First-principles data

We ran r²SCAN+U shifted to the HSE06 gap on Mn₂O₃ (manganese(III) oxide) [R3̄] and found that its theoretical absorption onset energy minus bandgap is 0.10 eV, its direct-transition absorption onset at α = 10 × 10⁴ cm⁻¹ is 1.93 eV, its direct absorption coefficient at 589 nm is 25 per μm and its η_max of an ideal 0.5 μm thick solar cell (direct transitions only) is 30.0 %.
When Ba₃NS [C2/c] is calculated with r²SCAN+rVV10 shifted to the HSE06 gap, the theoretical absorption onset energy minus bandgap is 0.29 eV, the direct-transition absorption onset at α = 10 × 10⁴ cm⁻¹ is 0.69 eV, the direct absorption coefficient at 589 nm is 21 per μm and the η_max of an ideal 0.5 μm thick solar cell (direct transitions only) is 0.8 %.
We ran r²SCAN+rVV10 shifted to the HSE06 gap on Li₂TlPSe₄ [I4̄2m] and found that its theoretical absorption onset energy minus bandgap is 0.27 eV, its direct-transition absorption onset at α = 10 × 10⁴ cm⁻¹ is 3.25 eV, its direct absorption coefficient at 589 nm is 0.00 per μm and its η_max of an ideal 0.5 μm thick solar cell (direct transitions only) is 13.7 %.
We ran r²SCAN+rVV10 shifted to the HSE06 gap on Ge₃Te₂Se [C2/m] and found that its theoretical absorption onset energy minus bandgap is 0.02 eV, its direct-transition absorption onset at α = 10 × 10⁴ cm⁻¹ is 0.86 eV, its direct absorption coefficient at 589 nm is 170 per μm and its η_max of an ideal 0.5 μm thick solar cell (direct transitions only) is 13.4 %.
We ran r²SCAN+rVV10 shifted to the HSE06 gap on K₃Dy₂YTe₆ [C2/m] (remark: 4f levels left out) and found that its theoretical absorption onset energy minus bandgap is 1.00 eV, its direct-transition absorption onset at α = 10 × 10⁴ cm⁻¹ is 2.99 eV, its direct absorption coefficient at 589 nm is 0.00 per μm and its η_max of an ideal 0.5 μm thick solar cell (direct transitions only) is 3.3 %.
When NaAmP2S6 [P-1] is calculated with r²SCAN shifted to the HSE06 gap, the theoretical absorption onset energy minus bandgap is 0.06 eV, the direct-transition absorption onset at α = 10 × 10⁴ cm⁻¹ is 4.82 eV, the direct absorption coefficient at 589 nm is 6.8 per μm and the η_max of an ideal 0.5 μm thick solar cell (direct transitions only) is 26.3 %.
When SeI₃ [C2/m] is calculated with r²SCAN+rVV10 shifted to the HSE06 gap, the theoretical absorption onset energy minus bandgap is 0.41 eV, the direct-transition absorption onset at α = 10 × 10⁴ cm⁻¹ is 2.24 eV, the direct absorption coefficient at 589 nm is 0.00 per μm and the η_max of an ideal 0.5 μm thick solar cell (direct transitions only) is 15.4 %.
We ran r²SCAN shifted to the HSE06 gap on PtGe₃P₂ [P1] and found that its theoretical absorption onset energy minus bandgap is 0.54 eV, its direct-transition absorption onset at α = 10 × 10⁴ cm⁻¹ is 1.54 eV, its direct absorption coefficient at 589 nm is 34 per μm and its η_max of an ideal 0.5 μm thick solar cell (direct transitions only) is 8.1 %.
We ran r²SCAN shifted to the HSE06 gap + SOC on RbK₂Ag₃Bi₂ [R3̄m] and found that its theoretical absorption onset energy minus bandgap is 0.08 eV, its direct-transition absorption onset at α = 10 × 10⁴ cm⁻¹ is 1.88 eV, its direct absorption coefficient at 589 nm is 29 per μm and its η_max of an ideal 0.5 μm thick solar cell (direct transitions only) is 30.1 %.
When Hg₂SICl [C2/m] is calculated with r²SCAN+rVV10 shifted to the HSE06 gap, the theoretical absorption onset energy minus bandgap is 0.16 eV, the direct-transition absorption onset at α = 10 × 10⁴ cm⁻¹ is 2.99 eV, the direct absorption coefficient at 589 nm is 0.00 per μm and the η_max of an ideal 0.5 μm thick solar cell (direct transitions only) is 15.4 %.
When In₂GaAlTe₄ [C2] is calculated with r²SCAN+rVV10 shifted to the HSE06 gap, the theoretical absorption onset energy minus bandgap is 0.17 eV, the direct-transition absorption onset at α = 10 × 10⁴ cm⁻¹ is 1.31 eV, the direct absorption coefficient at 589 nm is 25 per μm and the η_max of an ideal 0.5 μm thick solar cell (direct transitions only) is 23.4 %.
When RbCe₂SbS₈ [Cm] is calculated with r²SCAN+rVV10 shifted to the HSE06 gap, the theoretical absorption onset energy minus bandgap is 0.05 eV, the direct-transition absorption onset at α = 10 × 10⁴ cm⁻¹ is 2.17 eV, the direct absorption coefficient at 589 nm is 7.5 per μm and the η_max of an ideal 0.5 μm thick solar cell (direct transitions only) is 23.6 %.
When Hg₃BeSe₄ [I4̄2m] is calculated with r²SCAN+rVV10 shifted to the HSE06 gap, the theoretical absorption onset energy minus bandgap is 0.04 eV, the direct-transition absorption onset at α = 10 × 10⁴ cm⁻¹ is 2.32 eV, the direct absorption coefficient at 589 nm is 8.5 per μm and the η_max of an ideal 0.5 μm thick solar cell (direct transitions only) is 24.9 %.
We ran r²SCAN+U shifted to the HSE06 gap on Li₂Fe₂TiO₅ [P1] and found that its theoretical absorption onset energy minus bandgap is 0.27 eV, its direct-transition absorption onset at α = 10 × 10⁴ cm⁻¹ is 2.56 eV, its direct absorption coefficient at 589 nm is 0.36 per μm and its η_max of an ideal 0.5 μm thick solar cell (direct transitions only) is 16.7 %.
When Ba₂ZnTeS₅ [Cmc2₁] is calculated with r²SCAN+rVV10 shifted to the HSE06 gap, the theoretical absorption onset energy minus bandgap is 0.67 eV, the direct-transition absorption onset at α = 10 × 10⁴ cm⁻¹ is 2.58 eV, the direct absorption coefficient at 589 nm is 2.8 per μm and the η_max of an ideal 0.5 μm thick solar cell (direct transitions only) is 18.3 %.
We ran r²SCAN+rVV10 shifted to the HSE06 gap on RbAuSe₂ [Cmcm] and found that its theoretical absorption onset energy minus bandgap is 0.56 eV, its direct-transition absorption onset at α = 10 × 10⁴ cm⁻¹ is 2.76 eV, its direct absorption coefficient at 589 nm is 0.83 per μm and its η_max of an ideal 0.5 μm thick solar cell (direct transitions only) is 16.6 %.
We ran r²SCAN+rVV10 shifted to the HSE06 gap on TlSbTe2 [R-3m] and found that its theoretical absorption onset energy minus bandgap is 0.46 eV, its direct-transition absorption onset at α = 10 × 10⁴ cm⁻¹ is 1.21 eV, its direct absorption coefficient at 589 nm is 140 per μm and its η_max of an ideal 0.5 μm thick solar cell (direct transitions only) is 5.0 %.
When Li2HfTiPt2Ga2 [P-4m2] is calculated with r²SCAN shifted to the HSE06 gap, the theoretical absorption onset energy minus bandgap is 0.40 eV, the direct-transition absorption onset at α = 10 × 10⁴ cm⁻¹ is 2.24 eV, the direct absorption coefficient at 589 nm is 0.77 per μm and the η_max of an ideal 0.5 μm thick solar cell (direct transitions only) is 16.4 %.
We ran r²SCAN shifted to the HSE06 gap on Ca₄Bi₂O₉ [P2₁/c] and found that its theoretical absorption onset energy minus bandgap is 0.12 eV, its direct-transition absorption onset at α = 10 × 10⁴ cm⁻¹ is 3.18 eV, its direct absorption coefficient at 589 nm is 0.00 per μm and its η_max of an ideal 0.5 μm thick solar cell (direct transitions only) is 10.0 %.
We ran r²SCAN shifted to the HSE06 gap + SOC on Na₂PbHfTe₄ [P2/m] and found that its theoretical absorption onset energy minus bandgap is 0.36 eV, its direct-transition absorption onset at α = 10 × 10⁴ cm⁻¹ is 1.87 eV and its η_max of an ideal 0.5 μm thick solar cell (direct transitions only) is 16.0 %.
When SrCdTc2O8 [I-4] is calculated with r²SCAN shifted to the HSE06 gap, the theoretical absorption onset energy minus bandgap is 0.25 eV, the direct-transition absorption onset at α = 10 × 10⁴ cm⁻¹ is 1.65 eV, the direct absorption coefficient at 589 nm is 10 per μm and the η_max of an ideal 0.5 μm thick solar cell (direct transitions only) is 23.3 %.
When defect stannite zinc gallium selenide is calculated with r²SCAN shifted to the HSE06 gap, the theoretical absorption onset energy minus bandgap is 0.07 eV, the direct-transition absorption onset at α = 10 × 10⁴ cm⁻¹ is 3.22 eV, the direct absorption coefficient at 589 nm is 0.47 per μm and the η_max of an ideal 0.5 μm thick solar cell (direct transitions only) is 18.3 %.
When C10H10N2NiS8 [P21/c] is calculated with r²SCAN+rVV10 shifted to the HSE06 gap, the theoretical absorption onset energy minus bandgap is 0.34 eV, the direct-transition absorption onset at α = 10 × 10⁴ cm⁻¹ is 0.67 eV and the η_max of an ideal 0.5 μm thick solar cell (direct transitions only) is 3.4 %.
We ran r²SCAN shifted to the HSE06 gap on YNbPd₂Sn₂ [Pmn2₁] and found that its theoretical absorption onset energy minus bandgap is 0.51 eV, its direct-transition absorption onset at α = 10 × 10⁴ cm⁻¹ is 1.29 eV, its direct absorption coefficient at 589 nm is 65 per μm and its η_max of an ideal 0.5 μm thick solar cell (direct transitions only) is 12.5 %.
We ran r²SCAN+rVV10 shifted to the HSE06 gap on KTl₂Cl₄ [C2/m] and found that its theoretical absorption onset energy minus bandgap is 0.47 eV, its direct-transition absorption onset at α = 10 × 10⁴ cm⁻¹ is 4.59 eV, its direct absorption coefficient at 589 nm is 0.00 per μm and its η_max of an ideal 0.5 μm thick solar cell (direct transitions only) is 5.8 %.
We ran r²SCAN+rVV10 shifted to the HSE06 gap on Sr₃Ce₂ZrAs₆ [C2/m] and found that its theoretical absorption onset energy minus bandgap is 0.59 eV, its direct-transition absorption onset at α = 10 × 10⁴ cm⁻¹ is 1.34 eV, its direct absorption coefficient at 589 nm is 46 per μm and its η_max of an ideal 0.5 μm thick solar cell (direct transitions only) is 13.3 %.
We ran r²SCAN shifted to the HSE06 gap on CaYCuSe2S [Cmcm] and found that its theoretical absorption onset energy minus bandgap is 0.74 eV, its direct-transition absorption onset at α = 10 × 10⁴ cm⁻¹ is 3.56 eV, its direct absorption coefficient at 589 nm is 0.00 per μm and its η_max of an ideal 0.5 μm thick solar cell (direct transitions only) is 8.5 %.
We ran r²SCAN shifted to the HSE06 gap on CsPu₂O₈ [P1] and found that its theoretical absorption onset energy minus bandgap is 0.00 eV, its direct-transition absorption onset at α = 10 × 10⁴ cm⁻¹ is 2.36 eV, its direct absorption coefficient at 589 nm is 0.00 per μm and its η_max of an ideal 0.5 μm thick solar cell (direct transitions only) is 14.6 %.
When PbI₂ (lead iodide) [P6₃mc] is calculated with r²SCAN shifted to the HSE06 gap + SOC, the theoretical absorption onset energy minus bandgap is 0.05 eV, the direct-transition absorption onset at α = 10 × 10⁴ cm⁻¹ is 2.66 eV, the direct absorption coefficient at 589 nm is 0.99 per μm and the η_max of an ideal 0.5 μm thick solar cell (direct transitions only) is 19.7 %.
When Ba2LaWO6 [P21/c] is calculated with r²SCAN+U shifted to the HSE06 gap, the theoretical absorption onset energy minus bandgap is 0.72 eV, the direct-transition absorption onset at α = 10 × 10⁴ cm⁻¹ is 1.67 eV, the direct absorption coefficient at 589 nm is 0.070 per μm and the η_max of an ideal 0.5 μm thick solar cell (direct transitions only) is 7.8 %.
When RaCu2S2 [I4/mmm] is calculated with r²SCAN shifted to the HSE06 gap, the theoretical absorption onset energy minus bandgap is 0.01 eV, the direct-transition absorption onset at α = 10 × 10⁴ cm⁻¹ is 2.80 eV, the direct absorption coefficient at 589 nm is 3.5 per μm and the η_max of an ideal 0.5 μm thick solar cell (direct transitions only) is 28.7 %.
When CsHoZnTe₃ [Cmcm] is calculated with r²SCAN+rVV10 shifted to the HSE06 gap (remark: 4f levels left out), the theoretical absorption onset energy minus bandgap is 0.18 eV, the direct-transition absorption onset at α = 10 × 10⁴ cm⁻¹ is 2.87 eV, the direct absorption coefficient at 589 nm is 0.0086 per μm and the η_max of an ideal 0.5 μm thick solar cell (direct transitions only) is 14.9 %.